compound, symmetry, case, theory, remark, transition level above the valence band top at a hydrostatic volume change of +1.5% (0/-1) [eV], transition level above the valence band top at +2% biaxial strain in the (001) plane in the most favourable orientation (0/-1) [eV], transition level above the valence band top at -1% strain under uniaxial stress along [110] in the most favourable orientation (0/-1) [eV], transition level above the valence band top at +1% strain under uniaxial stress along [110] in the most favourable orientation (0/-1) [eV]
BN, F-43m, "C on B's site next to O on N's site, in its lowest form at each charge", hybrid DFT (HSE06), not checked against measurements, 5.583, 5.020, 5.691, 5.587